Q: What does DFT (LDA) give for the (11-20) surface of trigonal indium gallium aluminum nitride (In2GaAlN4) (P3m1, #156) (8.4 Å slab)?
A: The ionisation energy is 5.63 eV.

Task: estimate the BLYP result for a neutral Ba monovacancy (site 1 of 2) in trigonal barium hafnium titanium oxide (Ba3Hf2TiO9) (P-3m1, #164) (30-atom supercell).
Answer: highest spin moment of any atom 0.278 μB

Q: What does revPBE give for a substitutional Ga impurity at the Pt site (next to 1 Ge, 2 Ir, 2 Pt and 5 Si) in monoclinic GeIrPt3Si3 (Pm, #6) (16.7% Ga-doped)?
A: The DOS within ~0.4 eV of EF is 0.288 states/eV per atom.

Task: estimate the DFT-PBE result for a substitutional Ga impurity at the Si site (site 1 of 2) in trigonal C2MoSi (P3m1, #156) (12.5% Ga-doped).
Answer: DOS within ~0.4 eV of EF 0.409 states/eV per atom

Q: What does optB86b-vdW give for monoclinic copper aluminum iodide (CuAlI4) (C2/m, #12)?
A: The me* is 0.58 m_0.

Q: What does DFT-PBE give for trigonal strontium lead fluoride (SrPb2F6) (P-3m1, #164)?
A: The volume is 17.8 Å³ per atom.

Task: estimate the DFT-PBEsol result for tetragonal Ge3Si (P-4m2, #115).
Answer: cell length a 3.976 angstrom, lattice parameter c 11.22 angstrom, mass per unit volume 4.604 g cm⁻³, average nearest-neighbour interatomic distance 2.428 angstrom and d_min (non-H atoms only) 2.414 angstrom

Q: What does DFT (LDA) give for tetragonal intermetallic CsRbAu2 (P4/mmm, #123)?
A: The mixing enthalpy with respect to Pm-3m CsAu and Pm-3m RbAu is 6.990 meV per atom.

Q: What does RPBE give for a neutral interstitial H atom in wurtzite aluminum nitride (P63mc, #186) (36-atom supercell)?
A: The M_tot per cell is 1 μB and the highest spin moment of any atom is 0.483 μB.

Task: estimate the DFT (r2SCAN) result for a neutral Mg monovacancy (site 2 of 2) in trigonal GeMg4O8Si (P3m1, #156) (28-atom supercell).
Answer: computed maximum bandgap in the neighbourhood of the Fermi energy 4.170 eV and computed E_gap (HOMO-LUMO) 0.000 eV

Task: estimate the DFT-PBEsol result for the (10-10) surface of L11 CuNi (4.3 Å slab).
Answer: work function Φ 4.88 eV

Q: What does DFT-PBE give for a substitutional K impurity at the Ba site in trigonal barium disilicide (1 of 9 replaced)?
A: The substitution energy is 1.21 eV.

Q: What does r²SCANh give for P substituting for Ge in GeSi5 (P-3m1) (1 in 8) (remark: doubtful)?
A: The M_tot per cell is 0.500 μB and the highest spin moment of any atom is 0.013 μB.

Task: estimate the PET-OMAD-S (machine-learned potential) result for a neutral Zr antisite on the vanadium site in C15 V2Zr (24-atom supercell, Zr-rich conditions).
Answer: defect formation energy 0.54 eV

Task: estimate the DFT (r2SCAN) result for TiSnSi2O8 (Pm).
Answer: computed E_gap 1.97 eV

Q: What does DFT-PBEsol give for a neutral Ga-on-In antisite in ScInGa2O6 (R3) (40-atom cell)?
A: The average outward relaxation of the first-neighbor shell around the defect is -0.112 angstrom and the largest displacement of a host atom is 0.153 angstrom.